{"compound": "Ru-Pt-Ni-Al compound Ru2PtNiAl4", "space_group": "No. 166", "method": "r2SCAN meta-GGA", "volume per atom [Å³ per atom]": 13.0}
{"compound": "HfPTe", "space_group": "No. 71", "method": "DFT (PBEsol)", "computed band gap [eV]": 0.00}
{"compound": "Mn-Co-Ga compound MnCo3Ga2", "space_group": "No. 164", "system": "v_Ga⁰ defect (site 3 of 3), vs. pure elements, 36 atoms/cell", "method": "r2SCAN meta-GGA", "remark": "doubtful", "formation enthalpy [eV]": 3.07}
{"compound": "Ba3Fe2SnO9", "space_group": "P-3m1", "method": "rMS-RPBEl", "magnetic moment [Bohr magnetons per atom]": 0.53}
{"compound": "Zr-Mn-Pt compound ZrMnPt2", "space_group": "No. 139", "method": "r2SCAN meta-GGA", "volume per atom [Å³ per atom]": 16.5}
{"compound": "ordered Ag3Ga0.5Al0.5", "space_group": "No. 123", "method": "DFT (PBEsol)", "N(E) within ~0.4 eV of EF [states/eV per atom]": 0.290}
{"compound": "Mg-Cu compound MgCu5", "space_group": "No. 155", "system": "H_i⁰ defect, 24 atoms/cell", "method": "r2SCAN meta-GGA", "N(E) within ~0.4 eV of EF [states/eV per atom]": 0.269}
{"compound": "LaPd4Sn6", "space_group": "I-42m", "system": "(001) surface, 15.0 Å film", "method": "HISS", "remark": "doubtful: it includes the strain energy of another functional's geometry", "specific surface energy [J/m²]": 0.59}
{"compound": "S2Si", "system": "Ga_Si defect in a sheet, x_Ga = 6.25%", "method": "DFT (PBEsol)", "work function [eV]": 6.23}
{"compound": "(001) ordered Ta0.5Nb0.5C surface", "space_group": "No. 141", "system": "4.4 Å thin film", "method": "PBEsol+DMFT", "largest long-lived d-shell local moment in the paramagnetic state [Bohr magnetons]": 0.062, "max. instantaneous d moment [Bohr magnetons]": 1.665, "quasiparticle mass enhancement": 1.036}
{"compound": "ScPdP", "space_group": "P-62m", "system": "(10-10) surface, 17.0 Å film", "method": "r2SCAN meta-GGA", "work function [eV]": 2.90}
{"compound": "Au-Ag-Cd-Sn compound Au4Ag2CdSn2", "space_group": "No. 8", "method": "BEEF-vdW", "remark": "doubtful: the cell and its end members may not have kept one structure", "Au4Ag2Cd3–Au4Ag2Sn3 mixing energy (C2/m endmembers as reference) [meV atom⁻¹]": 3.585}
{"compound": "2H-NbS2", "space_group": "No. 194", "system": "Ge_S defect, on 1 of 16 sublattice sites", "method": "HSE06 hybrid DFT", "remark": "doubtful: it includes the strain energy of another functional's geometry", "energy of substitution [eV]": 1.70}
{"compound": "SrCuBi", "space_group": "P4/nmm", "system": "Y substituting for Sr, 1 in 8", "method": "DFT (PBEsol)", "N(E) within ~0.4 eV of EF [states/eV per atom]": 0.233}
{"compound": "Mo3InS3 (molybdenum indium sulfide)", "space_group": "No. 176", "system": "(0001) slab, 4.4 Å thin film", "method": "SCAN+rVV10", "remark": "doubtful: it includes the strain energy of another functional's geometry", "specific surface energy [J/m²]": 1.04}
{"compound": "(100) ordered Sn0.5Ge0.25Si0.25 surface", "space_group": "No. 40", "system": "H-terminated 8.5 Å slab", "method": "DFT (PBEsol)", "surface formation energy with respect to the bulk and H2 molecules [J/m²]": 0.216}
{"compound": "L21 AlCo2Ti", "system": "Ni_Co defect, on 1 of 16 sublattice sites", "method": "DFT (PBEsol)", "energy of substitution [eV]": 0.12}
{"compound": "Ag-Sn compound Ag5Sn", "space_group": "No. 65", "system": "(100) slab, 8.4 Å thin film", "method": "LDA (VWN)", "N(E) within ~0.2 eV of EF [states/eV per atom]": 0.291}
{"compound": "rhombohedral CaO4U", "system": "v_Ca⁰ defect, 24 atoms/cell", "method": "DFT (PBEsol)", "net spin magnetic moment per cell [Bohr magnetons]": 2, "largest local magnetic moment (spin contribution) [Bohr magnetons]": 0.248}
{"compound": "In5S7 (indium sulfide)", "space_group": "No. 12", "system": "v_S⁰ defect (site 1 of 4), 36 atoms/cell", "method": "HISS", "N(E) within ~0.4 eV of EF [states/eV per atom]": 0.122}
{"compound": "Sr2OsRhO6 (strontium osmium rhodium oxide)", "space_group": "No. 148", "method": "DFT (PBEsol)", "volume per atom [Å³ per atom]": 12.1}
{"compound": "ordered Sn0.75Si0.25AsS", "space_group": "No. 1", "method": "rev-vdW-DF2", "remark": "doubtful: the cell and its end members may not have kept one structure", "SiAsS–SnAsS mixing energy (P-1 endmembers as reference) [meV atom⁻¹]": 6.921}
{"compound": "MnWO4 (manganese tungsten oxide)", "space_group": "No. 63", "system": "O_i⁰ defect, vs. pure elements, 36 atoms/cell", "method": "HSE06 hybrid DFT", "remark": "not the ground state", "formation enthalpy [eV]": 0.67}
{"compound": "Hf-Pt-Ag compound Hf3Pt2Ag3", "space_group": "No. 189", "method": "rev-vdW-DF2", "remark": "doubtful: it includes the strain energy of another functional's geometry", "formation energy [eV/atom]": -0.57}